Calculated properties

Formula & Space group & Case & Method & Energy relative to the C2/m order with 39% unlike pairs [meV/atom] \\
\hline
Sn3S4Se2 & C2/m & C2/m order with 44% unlike pairs & PBE+D3(BJ) & -3.450 \\